Simulation summary

Boltzmann equation in r2SCAN+U predicts that Mg1 Ni2 O4 in #10 (temperature: 300) has a mean phonon Γ/ω at room temperature (r2SCAN+U BTE) of 0.91 % and a κC/(κP + κC) at room temperature (r2SCAN+U phonon BTE) of 0.91 %.